Computed values

- Cs2RbI3 in I4/mmm, (110) surface, 7.5 Å film: DFT (PBEsol) mean NN distance 3.675 Å, slab thickness d between the centres of the outermost atoms 3.773 Å, shortest interatomic distance 3.580 Å
- CoNiSi4 in P4/mmm, (101) surface, 6.2 Å film: DFT (PBE) mean NN distance 2.295 Å, slab thickness d between the centres of the outermost atoms 4.489 Å, shortest interatomic distance 2.272 Å
- wurtzite gallium(III) phosphide(10-10) surface in P6_3mc, slab thickness = 13.4 Å: DFT (PBE) mean NN distance 2.348 Å, slab thickness d between the centres of the outermost atoms 11.64 Å, shortest interatomic distance 2.270 Å
- AlGa3P2Br2, 2D sheet: DFT (PBEsol) mean NN distance 2.452 Å, geometric thickness (center to center of the outermost atoms) 8.751 Å, unit-cell parameter a 3.585 Å, b lattice parameter 4.908 Å, Al–neighbour distance averaged over the 4 closest atoms 2.407 Å, Ga–neighbour distance averaged over the 4 closest atoms 2.517 Å
- SnMoO5 (tin molybdenum oxide) in P2_1/m, 2D sheet, 1-layer slab: rev-vdW-DF2 mean NN distance 1.876 Å, geometric thickness (center to center of the outermost atoms) 7.567 Å, unit-cell parameter a 3.888 Å, b lattice parameter 6.466 Å
- GaAlPSb(11-20) surface in P3m1, slab thickness = 8.3 Å: DFT (PBE) mean NN distance 2.436 Å, slab thickness d between the centres of the outermost atoms 7.306 Å, shortest interatomic distance 2.328 Å
- Bi2Sb2STe5 in Pm, 2D sheet, number of layers: 2: PBE+D3(BJ) mean NN distance 2.936 Å, geometric thickness (center to center of the outermost atoms) 17.57 Å, average layer-to-layer distance 10.04 Å
- TiMoAl6 in C2/m, (010) surface, 3.8 Å film: DFT (PBE) mean NN distance 2.617 Å, slab thickness d between the centres of the outermost atoms 1.982 Å, shortest interatomic distance 2.564 Å
- Cd2Hg2SeTe3(11-20) surface in R3m, slab thickness = 9.3 Å: r2SCAN meta-GGA mean NN distance 2.714 Å, slab thickness d between the centres of the outermost atoms 7.517 Å, shortest interatomic distance 2.594 Å
- ordered InP0.5As0.5(11-20) surface in P3m1, slab thickness = 8.6 Å: DFT (PBE) mean NN distance 2.576 Å, slab thickness d between the centres of the outermost atoms 7.096 Å, shortest interatomic distance 2.525 Å
- Au (gold) in I4/mmm, (0 0 1) surface plane, slab thickness = 7.2 Å: DFT (PBEsol) (remark: doubtful) mean NN distance 2.794 Å, shortest interatomic distance 2.788 Å
- α-vanadia in Pmmn, 2D sheet, 1-layer slab: PBE+D3(BJ) mean NN distance 1.698 Å, geometric thickness (center to center of the outermost atoms) 4.389 Å, unit-cell parameter a 3.579 Å, b lattice parameter 11.33 Å
- α-SnO in P4/nmm, sheet, 3 layers: PBE+D3(BJ) mean NN distance 2.245 Å, geometric thickness (center to center of the outermost atoms) 11.95 Å, average layer-to-layer distance 4.798 Å
- trigonal Te in P3221, (10-11) surface, 11.6 Å film: DFT-LDA mean NN distance 2.870 Å, slab thickness d between the centres of the outermost atoms 10.03 Å, shortest interatomic distance 2.723 Å
- ZrTiSn2S8 (zirconium titanium tin sulfide) in P2, 2D sheet, 1-layer slab: PBE+D3(BJ) mean NN distance 2.477 Å, geometric thickness (center to center of the outermost atoms) 2.961 Å, unit-cell parameter a 6.221 Å, b lattice parameter 7.265 Å
- orthorhombic strontium zirconium oxide(0 0 1) surface in Pnma, slab thickness = 11.5 Å: r2SCAN meta-GGA mean NN distance 2.124 Å, slab thickness d between the centres of the outermost atoms 10.53 Å, shortest interatomic distance 1.929 Å